crystal; case; theory; remark; result
Y/F co-substituted tetragonal Hf0.5Zr0.5O2 of space group P42/nmc, with Y on 6.25% of cation sites and F on 3.12% of anion sites; unstressed, disorder represented by a single Hf15Zr15Y2O62F2 quasirandom cell; r2SCAN; "the same calculation in r2SCAN+rVV10 missed its lab check; the tetragonal cell is distorted, and is tetragonal only on average; the atoms moved further after the cell was relaxed, which leaves some stress"; "mean static dielectric constant at fixed strain 40.0; minimum principal static dielectric constant (clamped, constant strain) 19.9; intermediate principal low-frequency dielectric constant at constant strain, ionic plus electronic 39.2; largest eigenvalue of the static dielectric tensor at fixed strain 60.8"
r-TiO2 (rutile phase); (100) film at -1% biaxial strain, space group Pnnm, the ideal rutile cell's axes, single domain at 0 K and fixed strain; r2SCAN+rVV10 with PBEsol's Born charges and ε∞; "this method missed its lab check; undoped rutile TiO2 comes out much too soft"; "Tr(ε_static)/3 227; static dielectric constant εs normal to the film plane 236; a-axis static dielectric constant 236; static permittivity in the b direction 176; static permittivity parallel to the c axis 268"
Y-doped tetragonal (P42/nmc) Hf0.5Zr0.5O2 with Y on 12.5% of cation sites and compensating vacancies on 3.12% of O sites; εxx = εyy = 0% referred to the polar phase's (001) plane, this phase's own lowest-energy orientation, one SQS realization, Hf14Zr14Y4O62; r2SCAN+rVV10; "this method missed its lab check; the tetragonal cell is distorted, and is tetragonal only on average"; "mean static dielectric constant at fixed strain 28.7; out-of-plane static dielectric constant (constant strain, c axis in plane) 31.1; minimum principal static dielectric constant (clamped, constant strain) 23.3; intermediate principal low-frequency dielectric constant at constant strain, ionic plus electronic 29.7; largest eigenvalue of the static dielectric tensor at fixed strain 33.1"
Al- and Nb-codoped o-HfO2 (Pca2₁), Al at 6.25% and Nb at 6.25% of the cation sublattice; unstressed, disorder represented by a single Hf28Al2Nb2O64 quasirandom cell; HSE06; -; "mean static dielectric constant at fixed strain 22.8; εa at fixed strain (static, long axis) 18.8; static dielectric tensor component ε22 at constant strain 24.9; εcc(0) at fixed strain, c being the polar axis 24.6"